DFT results

Task: estimate the PBEsol result for the W3GeSi5 (100) surface [No. 42] (9.1-Å-thick slab).
Answer: average DOS within approximately ±0.2 eV of the Fermi level 0.544 states/eV per atom

Task: estimate the PBEsol+D3(BJ) result for CaBi2 [No. 63] (remark: doubtful).
Answer: average DOS within approximately ±0.2 eV of the Fermi level 0.397 states/eV per atom

Q: What does PBE give for the (110) surface of CeS [Fm-3m] (16.1 Å film) (remark: doubtful)?
A: The average DOS within approximately ±0.2 eV of the Fermi level is 3.120 states/eV per atom.

Q: What does rSCAN give for the alpha-aluminium (110) surface (8.5-Å-thick slab) (remark: doubtful)?
A: The average DOS within approximately ±0.2 eV of the Fermi level is 0.536 states/eV per atom.

Task: estimate the PBE result for φ-AgIn2 [No. 140].
Answer: average DOS within approximately ±0.2 eV of the Fermi level 0.417 states/eV per atom

Q: What does LDA give for the Ba2Ag2CS (11-20) surface [No. 187] (6.4-Å-thick slab)?
A: The average DOS within approximately ±0.2 eV of the Fermi level is 0.602 states/eV per atom.

Task: estimate the LDA result for the alpha-tungsten silicide (110) surface (11.3-Å-thick slab).
Answer: average DOS within approximately ±0.2 eV of the Fermi level 0.470 states/eV per atom

Q: What does LDA give for the CrB-type vanadium monoboride (001) surface (10.4-Å-thick slab)?
A: The average DOS within approximately ±0.2 eV of the Fermi level is 0.481 states/eV per atom.